DFT results

intermetallic Mg5GaSn (space group P4/mmm) was studied in r2SCAN meta-GGA, where its G equals 23.3 GPa, its modulus of elasticity in tension equals 60.0 GPa, its Poisson ratio equals 0.29, its ρ equals 3.34 g/cm^3, its incompressibility K equals 47.4 GPa and its universal anisotropy index A^U equals 0.32. Y4ScMg5 (space group P4/mmm) was studied in r2SCAN meta-GGA, where its mean Bader charge on yttrium atoms equals 1.00 e, its mean Bader charge on scandium atoms equals 0.87 e and its mean Bader charge on magnesium atoms equals -0.98 e. Within r2SCAN meta-GGA, intermetallic FeNi4Ir (space group Cmmm) is found to have a bare plasma frequency ωpl of 4.72 eV, a Fermi velocity vF (rms) of 4.14 ×10⁵ m/s, a ρ0 × λ of 11.0 ×10⁻¹⁶ Ω m², a lowest Drude plasma frequency of 4.47 eV, a plasma frequency along the direction where it is highest of 5.14 eV and a resistivity–mean free path product along the best axis of 9.51 ×10⁻¹⁶ Ω m². lithium barium vanadium chloride (LiBaVCl6) (space group P312) was studied in r2SCAN+U+rVV10, where its volume per atom equals 26.3 Å³/atom. BiNaH2F8 (space group P-1) was studied in r2SCAN+rVV10 shifted to the HSE06 gap, where its long-wavelength refractive index equals 1.48, its electronic contribution to the dielectric constant equals 2.20, its refractive index at 589 nm equals 1.50, its long-wavelength refractive-index anisotropy equals 0.052, its birefringence value (Δn) at λ = 589 nm equals 0.054 and its Vd equals 41. Within r2SCAN+rVV10, C8H3BrO4Zn (space group P21/c) is found to have an electron effective mass perpendicular to the ab plane of 5.3 m_0, an electron m* (∥ b) of 7.7 m_0 and an electron effective mass along the a axis of 13 m_0. Within r2SCAN+U, calcium iron palladium oxide (Ca2FePdO6) (space group C2/m) is found to have a Ca 3d contribution to N(EF) in states per eV per Ca atom of 0.042, a Fe 3d contribution to N(EF) in states per eV per Fe atom of 0.32, a Pd 4d contribution to N(EF) in states per eV per Pd atom of 0.67 and an O 2p contribution to N(EF) in states per eV per O atom of 0.44. intermetallic Sr3Ir7Zn2 (space group R-3m) was studied in r2SCAN meta-GGA, where its E_f equals -0.36 eV per atom. Within HSE06 hybrid DFT, MgAm2B2O6 (space group C2/m) is found to have a calculated Eg (direct) of 1.65 eV. Within r2SCAN meta-GGA, LiSeH (space group Ama2) is found to have a r2SCAN band gap without spin-orbit coupling of 3.17 eV. Within r2SCAN meta-GGA, intermetallic Cu2AuGa (space group P4/mmm) is found to have a volume per atom of 13.8 Å³/atom. Within r2SCAN+U, Ba2Mn3O8 (space group C2/m) is found to have a mean Bader charge on barium atoms of 1.61 e, a mean Bader charge on manganese atoms of 1.99 e and a mean Bader charge on oxygen atoms of -1.15 e.